formula & system & functional & remark & E$_{B}$(Pt 4f7/2) (E$_{F}$ = 0, calibrated to one experimental line) [eV] & Pt 4f7/2 BE shift from the substrate signal [eV] & initial-state Pt 4f7/2 chemical shift referenced to the substrate signal [eV] & Pt 4f7/2 final-state shift vs. the substrate line [eV] \\
\hline
bare Pt(111) & surface Pt atom (bonded to 9 Pt, and to Cl of the adsorbate; level with the adsorbate-free surface's top heavy atom; one of 3 alike) beside the adsorbed product of the step MoO2Cl2 → MoO2Cl* + Cl*, coverage 0.94 per nm² & r2SCAN ΔSCF on r2SCAN+rVV10 geometries & its lab check passed, but had no case like this; the program warned about the relaxation's electronic state; the product may have lower forms & 70.96 & -0.10 & -0.21 & 0.11 \\